Simulation summary

Formula; Space group; Method; Result; experimental value
ScAl2GaO6; R3; SevenNet-0+D3(BJ) (machine-learned potential); "elastic stiffness constant C44 98.86 GPa; maximum phonon frequency at Γ (simulation cell) 699.6 cm^-1; Sc₃GaO₆–Al₃GaO₆ mixing energy (R3 endmembers as reference) 22.58 meV per atom"; -
β-Si₃N₄; -; PET-OMat-S+D3(BJ) (machine-learned potential); elastic stiffness constant C44 94.53 GPa; C44 108 GPa (β, single crystal)
Sc3BiO6; R3; DFT (PBEsol); "elastic stiffness constant C44 70.30 GPa; ν (Hill average) 0.310; speed of sound (longitudinal, polycrystalline) 6.520 km s⁻¹; aggregate shear-wave velocity VS 3.419 km s⁻¹; elastic-constant Debye temperature TD 490.2 K"; -
Pt₃PdSb₈; #148; MACE-MPA-0 (machine-learned potential); "elastic stiffness constant C44 47.26 GPa; maximum phonon frequency at Γ (simulation cell) 179.7 cm^-1; ν (Hill average) 0.293; speed of sound (longitudinal, polycrystalline) 3.848 km s⁻¹; aggregate shear-wave velocity VS 2.081 km s⁻¹; elastic-constant Debye temperature TD 241.3 K"; -
TaMoW₂CN₃; #156; PET-OMat-S (machine-learned potential); "elastic stiffness constant C44 222.1 GPa; maximum phonon frequency at Γ (simulation cell) 684.9 cm^-1; TaMo₃CN₃–TaW₃CN₃ mixing energy (P3m1 endmembers as reference) -36.60 meV per atom"; -
NbTi₃C₄; #166; PET-MAD-S 1.6 (machine-learned potential); "elastic stiffness constant C44 190.7 GPa; ν (Hill average) 0.211"; -
Ni2GeSi; Pmm2; MACE-MPA-0 (machine-learned potential); "elastic stiffness constant C44 74.99 GPa; ν (Hill average) 0.344"; -
TiVC₂; #123; PET-OMAD-S (machine-learned potential); "elastic stiffness constant C44 141.2 GPa; ν (Hill average) 0.225; speed of sound (longitudinal, polycrystalline) 9.355 km s⁻¹; aggregate shear-wave velocity VS 5.576 km s⁻¹; elastic-constant Debye temperature TD 875.0 K"; -
Pd₂Cu₃; #166; PET-OMat-S (machine-learned potential); elastic stiffness constant C44 49.07 GPa; -
TaSiC₂; #156; PET-MAD-S 1.6 (machine-learned potential); "elastic stiffness constant C44 77.55 GPa; ν (Hill average) 0.285"; -
FeNi₂; #139; EAM (force field); "elastic stiffness constant C44 241.5 GPa; ν (Hill average) 0.284; speed of sound (longitudinal, polycrystalline) 7.125 km s⁻¹; aggregate shear-wave velocity VS 3.913 km s⁻¹; elastic-constant Debye temperature TD 593.4 K"; -
Sc3CuS3Se2; P-62m; MACE-MPA-0 (machine-learned potential); "elastic stiffness constant C44 5.96 GPa; ν (Hill average) 0.409"; -